DFT results

crystal	system	method	remark	solution energy at the most stable site (relative to the free gas, negative if bound, median of 5 cells) [eV]	E_sol + ΔZPE (lowest-energy site, free-gas reference, negative if bound, median of 5 cells) [eV]
Y2Si2O7 in the amorphous state	one Kr atom	r2SCAN+rVV10	not checked against measurements; a learned potential made the glass	0.83	0.86